Computed values

1. Li2Ag6Al(110) surface (space group No. 136): r2SCAN meta-GGA work function 3.8 eV
2. langasite-type BNGS: r2SCAN meta-GGA density 5.03 g/cm³, energy above competing phases -14 meV/atom, cohesive energy 5.93 eV/atom
3. KMgBO3 (space group No. 198): r2SCANh calculated band gap 6.0 eV
4. TlTbTe2 (space group No. 166): HSE06 hybrid DFT (remark: 4f levels left out) calculated band gap 0.9 eV
5. Ni2SiO4 (space group Fd-3m), (100) surface: r2SCAN meta-GGA surface energy 1.6 J/m²
6. Sc9As5O5 (space group P4/n): r2SCAN+rVV10 bulk modulus 115 GPa
7. Ca8Mn15NiSb16 (space group No. 8): r2SCAN+rVV10 (remark: the magnetic order is undecided) net moment 0.1 μB per atom
8. Nb6RuPd (space group No. 200): r2SCAN meta-GGA shear modulus 86 GPa, Young's modulus 226 GPa
9. C36 Laves phase MgNi2(10-10) surface: r2SCAN meta-GGA (remark: on (10−10), C next to Ni, O to Mg) barrier to splitting adsorbed CO2 in r2SCAN 0.47 eV
10. Mg2CdWO6 (space group No. 146): r2SCAN meta-GGA net moment 0.0 μB per atom
11. Zn3In2Te6 (space group No. 5): HSE06 hybrid DFT calculated least direct gap 1.78 eV, calculated band gap with spin-orbit coupling 1.50 eV
12. La3Ni6Zn5 (space group No. 71): r2SCAN+rVV10 energy of formation -0.3 eV per atom
13. V6NiSi (space group Pm-3), (111) surface: r2SCAN meta-GGA surface energy 2.7 J/m²
14. Mg3Si2Se6 (space group No. 163): HSE06 hybrid DFT calculated least direct gap 3.43 eV, calculated band gap with spin-orbit coupling 3.18 eV
15. SrBi2O4 (space group No. 12): the RPA on parting layers (on PBEsol's orbitals, with r2SCAN+rVV10's spacing and relaxation) exfoliation energy by the RPA 16.7 meV/Å²
16. V3SiC (space group No. 63), dilute Mo dopant: r2SCAN meta-GGA heat of solution of Mo 0.32 eV, heat of solution of Mo at saturation 0.56 eV, change of volume by one atom of Mo 2.7 Å³